Computed values

With DFT-r2SCAN, we obtain for AgZr$_3$N (Pm$\bar{3}$m) a reflectance (450 nm) of 51 %, a reflectance (550 nm) of 50 %, a reflectance (633 nm) of 50 % and a reflectance (650 nm) of 51 %.
With DFT-r2SCAN, we obtain for ScTaIr6 (P4/mmm) a reflectance (450 nm) of 58 %, a reflectance (550 nm) of 51 %, a reflectance (633 nm) of 51 % and a reflectance (650 nm) of 50 %.
Calculations on Ag$_4$La$_3$Si$_4$ (Immm) with DFT-r2SCAN yield a reflectance (450 nm) of 44 %, a reflectance (550 nm) of 45 %, a reflectance (633 nm) of 46 % and a reflectance (650 nm) of 45 %.
Calculations on GaTi$_4$SbN$_2$ (P$\bar{6}$m2) with DFT-r2SCAN yield a reflectance (450 nm) of 51 %, a reflectance (550 nm) of 57 %, a reflectance (633 nm) of 55 % and a reflectance (650 nm) of 55 %.
With DFT-r2SCAN, we obtain for InRuLa$_2$ (Cmcm) a reflectance (450 nm) of 51 %, a reflectance (550 nm) of 52 %, a reflectance (633 nm) of 53 % and a reflectance (650 nm) of 53 %.
With DFT-r2SCAN, we obtain for Zn$_4$Pt$_3$Mg$_2$ (C2/m) a reflectance (450 nm) of 47 %, a reflectance (550 nm) of 58 %, a reflectance (633 nm) of 60 % and a reflectance (650 nm) of 61 %.
With DFT-r2SCAN, we obtain for AlTaHfC (P$\bar{6}$m2) a reflectance (450 nm) of 46 %, a reflectance (550 nm) of 43 %, a reflectance (633 nm) of 47 % and a reflectance (650 nm) of 48 %.
With DFT-r2SCAN, we obtain for CuNbP$_2$ (Pnma) a reflectance (450 nm) of 49 %, a reflectance (550 nm) of 50 %, a reflectance (633 nm) of 51 % and a reflectance (650 nm) of 51 %.
With DFT-r2SCAN, we obtain for InTa$_4$C$_3$ (P6$_3$/mmc) a reflectance (450 nm) of 57 %, a reflectance (550 nm) of 58 %, a reflectance (633 nm) of 56 % and a reflectance (650 nm) of 56 %.
Calculations on ZnIr$_2$Sc$_2$ (Immm) with DFT-r2SCAN yield a reflectance (450 nm) of 46 %, a reflectance (550 nm) of 45 %, a reflectance (633 nm) of 48 % and a reflectance (650 nm) of 49 %.
Calculations on Y4PdAl (F-43m) with DFT-r2SCAN yield a reflectance (450 nm) of 55 %, a reflectance (550 nm) of 54 %, a reflectance (633 nm) of 56 % and a reflectance (650 nm) of 56 %.
Calculations on Ca2Pd6GeB (R-3m) with DFT-r2SCAN yield a reflectance (450 nm) of 52 %, a reflectance (550 nm) of 58 %, a reflectance (633 nm) of 53 % and a reflectance (650 nm) of 51 %.
With DFT-r2SCAN, we obtain for AgCu$_4$La (F$\bar{4}$3m) a reflectance (450 nm) of 47 %, a reflectance (550 nm) of 57 %, a reflectance (633 nm) of 57 % and a reflectance (650 nm) of 57 %.
With DFT-r2SCAN, we obtain for In$_2$AuAgO$_4$ (P$\bar{6}$m2) a reflectance (450 nm) of 23 %, a reflectance (550 nm) of 20 %, a reflectance (633 nm) of 19 % and a reflectance (650 nm) of 18 %.
With DFT-r2SCAN, we obtain for C15 Ir$_2$Y (Fd$\bar{3}$m) a reflectance (450 nm) of 67 %, a reflectance (550 nm) of 64 %, a reflectance (633 nm) of 67 % and a reflectance (650 nm) of 67 %.
Calculations on Ti$_4$GeSiN$_2$ (P$\bar{6}$m2) with DFT-r2SCAN yield a reflectance (450 nm) of 51 %, a reflectance (550 nm) of 53 %, a reflectance (633 nm) of 53 % and a reflectance (650 nm) of 53 %.
Calculations on Zn$_4$PtRhGe$_2$ (P$\bar{6}$m2) with DFT-r2SCAN yield a reflectance (450 nm) of 52 %, a reflectance (550 nm) of 53 %, a reflectance (633 nm) of 53 % and a reflectance (650 nm) of 53 %.
Calculations on Pt$_3$PdRh$_2$ (P4/mmm) with DFT-r2SCAN yield a reflectance (450 nm) of 74 %, a reflectance (550 nm) of 77 %, a reflectance (633 nm) of 79 % and a reflectance (650 nm) of 79 %.
Calculations on ZnAu$_2$Pd (P4/mmm) with DFT-r2SCAN yield a reflectance (450 nm) of 52 %, a reflectance (550 nm) of 61 %, a reflectance (633 nm) of 66 % and a reflectance (650 nm) of 66 %.
With DFT-r2SCAN, we obtain for Ti3Ru4Al (I4/mmm) a reflectance (450 nm) of 58 %, a reflectance (550 nm) of 59 %, a reflectance (633 nm) of 56 % and a reflectance (650 nm) of 56 %.
Calculations on In$_3$AuPd$_4$Ba$_2$ (P$\bar{4}$m2) with DFT-r2SCAN yield a reflectance (450 nm) of 46 %, a reflectance (550 nm) of 52 %, a reflectance (633 nm) of 64 % and a reflectance (650 nm) of 63 %.
With DFT-r2SCAN, we obtain for Ga$_4$Pd$_4$Sr$_3$ (I$\bar{4}$3m) a reflectance (450 nm) of 50 %, a reflectance (550 nm) of 42 %, a reflectance (633 nm) of 65 % and a reflectance (650 nm) of 67 %.
Calculations on CoTmGe$_2$ (Cmcm) with DFT-r2SCAN yield a reflectance (450 nm) of 41 %, a reflectance (550 nm) of 38 %, a reflectance (633 nm) of 42 % and a reflectance (650 nm) of 43 %.
With DFT-r2SCAN, we obtain for Ca2Rh3IrSn4 (P-4m2) a reflectance (450 nm) of 46 %, a reflectance (550 nm) of 54 %, a reflectance (633 nm) of 62 % and a reflectance (650 nm) of 64 %.